First-principles data

[r2SCAN+rVV10] Ir(111) (clean surface), C atom (in C3NiO3; bonded to O and Ni, and to Ir of the surface; one of 2 alike) of the adsorbed product of the step Ni(CO)4 → Ni(CO)3* + CO*, 0.98 nm⁻² coverage (remark: the product may have lower forms): carbon–oxygen bond length = 1.16 Å, carbon–nickel bond length = 2.01 Å, adsorbate–surface C–Ir bond length = 1.92 Å, perpendicular height above the outermost heavy atom of the adsorbate-free substrate = 2.1 Å